Computed values

crystal & space group & case & functional & result \\
\hline
tetragonal Cd$_{2}$SSe & P$\bar{4}$m2 & (001) biaxial strain, ε = -1.5% & Stillinger-Weber (force field) & lowest optical phonon at the zone centre (negative if imaginary) 119.1 cm⁻¹ \\
monoclinic Ta$_{3}$Hf$_{2}$V$_{3}$C$_{8}$ & Pm & - & PET-OMAD-S (machine-learned potential) & lowest optical phonon at the zone centre (negative if imaginary) 107.8 cm⁻¹ \\
Mo3Si5C8 & P3m1 & - & PET-MAD-S 1.6 (machine-learned potential) & lowest optical phonon at the zone centre (negative if imaginary) 60.25 cm⁻¹ \\
hexagonal NbTaC$_{2}$ & P$\bar{6}$m2 & (0001) biaxial strain, ε = +1.6% & PET-OMat-S (machine-learned potential) & lowest optical phonon at the zone centre (negative if imaginary) 182.8 cm⁻¹ \\
trigonal AlInAsSb & P3m1 & biaxially strained by +1.5% in the (10$\bar{1}$0) plane, cell otherwise fixed & PBEsol & lowest optical phonon at the zone centre (negative if imaginary) 44.26 cm⁻¹ \\
Bi2PbSnO6 & R-3 & - & PBE & lowest optical phonon at the zone centre (negative if imaginary) 59.29 cm⁻¹; mean electronic relative permittivity 5.811; long-wavelength refractive index (mean over directions) 2.411 \\
monoclinic CuCoTi$_{2}$ & Pm & - & PBE & lowest optical phonon at the zone centre (negative if imaginary) 103.5 cm⁻¹ \\
Ti3TaAl8 & Imm2 & - & PET-OMat-S (machine-learned potential) & lowest optical phonon at the zone centre (negative if imaginary) 97.22 cm⁻¹ \\